First-principles data

Compound  Space group  Case  Method  Remark  Highest zone-center phonon [cm⁻¹]  lab value
K5H4F  R-3m, No. 166  -  HSE  without LO-TO splitting  802  -
Zn2MgO3  P3m1, No. 156  at 10 GPa  GGA-PBEsol  without LO-TO splitting  631  -
W2CrCN2  C2, No. 5  at 5 GPa  r²SCAN  without LO-TO splitting  725  -
SnGeSiO6  P312  -4.5% biaxial strain in the (0001) plane  r²SCAN  without LO-TO splitting  846  -
CoLuSi  P4/nmm, No. 129  -  GGA-PBEsol  without LO-TO splitting  376  -
ordered In0.375Ga0.625P  R3m, No. 160  -  GGA-PBEsol  without LO-TO splitting  378  -
SrCaPtAu  F-43m  -  r²SCAN  without LO-TO splitting  178  -
AlCaBa2  P4mm, No. 99  -  MACE-MPA-0 (machine-learned potential)  without LO-TO splitting  178  -
ScCaAgF6  P3, No. 143  -  HSE  without LO-TO splitting  431  -
YOs2GeAs  I4mm  -  r²SCAN  without LO-TO splitting  288  -
Ba4AsSe2Cl  P2/m, No. 10  -  HSE  without LO-TO splitting  146  -
SrBaNa2Sb2  P-4m2, No. 115  -  HISS  without LO-TO splitting  164  -
Ti2CSi  Pmn21, No. 31  -  PET-OMat-S (machine-learned potential)  without LO-TO splitting  533  -
CsOsF6  R-3  -  GGA-PBEsol  without LO-TO splitting  663  -
β-tin  -  +1.5% uniaxial strain along [100]  GGA-PBEsol  without LO-TO splitting  134  unstrained Sn (β-Sn, I41/amd): highest zone-centre phonon 132.5 cm⁻¹ (Γ5 mode, neutron scattering)
KLi2BN2  I4/mmm  -  GGA-PBEsol  without LO-TO splitting  1686  -